Q: What does DFT-LDA give for Ag2Cu (100) (space group P4/nmm, No. 129) (9.9 Å film) (remark: doubtful: it includes the strain energy of another functional's geometry)?
A: The surface energy is 1.4 J/m².

Task: estimate the r2SCAN meta-GGA result for Pd2AuTe6 (11-20) (space group P-31m, No. 162) (14.2 Å film).
Answer: surface energy 0.3 J/m²

Task: estimate the HISS result for LaRhGe2 (001) (space group Cmcm, No. 63) (4.3 Å film) (remark: doubtful: it includes the strain energy of another functional's geometry).
Answer: surface energy 1.3 J/m²

Q: What does r2SCAN meta-GGA give for Fe3PtNi2 (110) (space group P4/mmm, No. 123) (5.5 Å film)?
A: The surface energy is 2.3 J/m².

Q: What does DFT-LDA give for Y4HfN5 (110) (space group I4/m, No. 87) (5.3 Å film) (remark: doubtful: it includes the strain energy of another functional's geometry)?
A: The surface energy is 2.2 J/m².

Task: estimate the PET-OMat-S (machine-learned potential) result for Ti5CrN6 (010) (space group C2/m, No. 12) (8.9 Å film) (remark: not the ground state).
Answer: surface energy 2.5 J/m²

Q: What does mBEEF give for the (100) surface of CaTiIr2Ge (space group I-4m2) (6.0 Å film) (remark: doubtful: it includes the strain energy of another functional's geometry)?
A: The surface energy is 1.5 J/m².

Task: estimate the HSE06 hybrid DFT result for Ca3TaN3 (001) (space group Cmcm, No. 63) (5.1 Å film).
Answer: surface energy 0.7 J/m²